{"formula": "ZrNiSn half-Heusler", "case": "temperature: 300", "xc": "Boltzmann equation in r²SCAN", "Tr(κL)/3 (r2SCAN, T = 300 K) [W/m·K]": 17.9, "experiment": "thermal conductivity = 10 W/(m K) (half-Heusler, lattice part, approximate)"}
{"formula": "LaSn2", "sg": "Cmmm", "xc": "DFT (r2SCAN)", "atomic volume [Å3/atom]": 30}
{"formula": "Ba2PdO4", "sg": "I4/mmm", "xc": "DFT (r2SCAN)", "remark": "the magnetic order is undecided", "maximum local moment m_max [μ_B]": 0.09, "saturation magnetisation μ_0M_s [T]": 0.02, "magnitude of the spin polarization at the Fermi level [%]": 5, "min(E_non-FM) − EFM [meV per magnetic atom]": 0.0}
{"formula": "α-GeTe", "sg": "R3m", "xc": "an independent-particle absorption spectrum (r²SCAN, shifted to HSE06's gap)", "ε∞ (IPA)": 33.98, "spread in the absorption edge across light polarizations [eV]": 0.15, "computed optical absorption edge minus bandgap [eV]": 0.20, "experiment": "electronic permittivity = 35 (2e+20 carriers per cm³, p-type)"}
{"formula": "Sc3CuC", "sg": "Pm-3m", "xc": "r²SCAN+rVV10", "formation energy from the elements [eV per atom]": -0.3}
{"formula": "CaGeO3", "sg": "R-3c", "xc": "r²SCAN, of the electrons alone, at long wavelengths", "index of refraction (n)": 2.013, "Δn": 0.025}
{"formula": "HfSeS", "sg": "R3m", "xc": "r²SCAN+D4", "net spin moment [μ_B/atom]": 0.0}
{"formula": "CaNi2Pt3", "sg": "P6/mmm", "xc": "DFT (r2SCAN)", "ρ [g/cm3]": 12.54, "formation energy ΔEcp relative to the most competing phases [meV per atom]": 63, "cohesive energy per atom [eV per atom]": 5.24, "density of states at the Fermi level [per eV per atom]": 0.58}
{"formula": "Na2PoTe", "sg": "Cmcm", "xc": "r²SCAN+rVV10", "atomic volume [Å3/atom]": 33}
{"formula": "Zr2Ni2InSb", "sg": "P-4m2", "xc": "r²SCAN+rVV10", "lightest principal electron mass [m_0]": 0.57, "heaviest principal electron mass [m_0]": 4.48, "m*_DOS,e [m_0]": 1.61, "CB to CB+1 separation ΔE at the CBM k-point [eV]": 1.30, "smallest vertical gap to the next band up among states near the conduction band edge [eV]": 0.49, "lowest hole effective mass in any crystal direction [m_0]": 0.17}
{"formula": "Ti2NbAs", "sg": "P42/mmc", "xc": "isotropic Eliashberg theory in PBEsol", "Tc (isotropic Migdal–Eliashberg) [K]": 16.4}
{"formula": "Sr(SCN)2", "sg": "Pnnm", "xc": "DFT-PBEsol", "net spin moment [μ_B/atom]": 0.0}
{"formula": "CuNiCr2O6", "sg": "R3", "xc": "r²SCAN+U", "maximum local moment m_max [μ_B]": 2.11, "saturation magnetisation μ_0M_s [T]": 0.12}
{"formula": "Ba2B3S6Br", "sg": "R-3c", "xc": "hybrid DFT (HSE06)", "computed energy gap [eV]": 4.0}
{"formula": "Th2PoO6", "sg": "Imm2", "xc": "DFT (r2SCAN)", "formation energy from the elements [eV per atom]": -3.1}
{"formula": "AcBiO2Se", "sg": "I4mm", "xc": "DFT (r2SCAN)", "net spin moment [μ_B/atom]": 0.0}
{"formula": "Li4SrGe2O7", "sg": "Cc", "xc": "DFT (r2SCAN)", "maximum electromechanical coupling coefficient k_t² [%]": 5.1, "maximum longitudinal piezoelectric strain coefficient [pC/N]": 8.9, "maximum longitudinal piezoelectric constant e33 [C/m2]": 0.72, "highest e31,f of a substrate-clamped film [C/m2]": 0.82, "maximum longitudinal piezoelectric voltage coefficient [mV m/N]": 101.9, "maximum piezoelectric energy-harvesting FOM (e31,f)²/(ε_0ε_r) [GPa]": 8.1}
{"formula": "Zn(SeCN)2", "sg": "I-4", "xc": "DFT (r2SCAN)", "atomic volume [Å3/atom]": 22}
{"formula": "TlBa3N3", "sg": "P63/m", "xc": "DFT (r2SCAN)", "atomic volume [Å3/atom]": 24}
{"formula": "ScRh3B2", "sg": "P6222", "case": "no spin", "xc": "DFT (r2SCAN)", "formation energy from the elements [eV per atom]": -0.7}
{"formula": "CdSnTeO6", "sg": "P312", "xc": "r²SCAN+rVV10, averaged at 300 K", "direction-averaged hole mass [m_0]": 3.44}
{"formula": "YbPdSn2", "sg": "Cmcm", "xc": "DFT (r2SCAN)", "phonon-limited electrical resistivity at 300 K in the lowest-resistivity direction [μΩ·cm]": 20.08, "ratio of the largest to the smallest principal resistivity": 1.14, "r2SCAN electron-phonon resistivity at 77 K in the Ziman approximation [μΩ·cm]": 4.64, "r2SCAN phonon-limited TCR at 300 K [% per K]": 0.343, "Drude relaxation time at 300 K (r2SCAN) [fs]": 14.5, "ħω_p (r²SCAN) [eV]": 3.96}
{"formula": "Mg3W4Se8Br6", "sg": "P312", "xc": "r²SCAN+rVV10", "formation energy from the elements [eV per atom]": -1.1}
{"formula": "LaRuSi3", "sg": "I4mm", "xc": "DFT (r2SCAN)", "formation energy from the elements [eV per atom]": -0.7}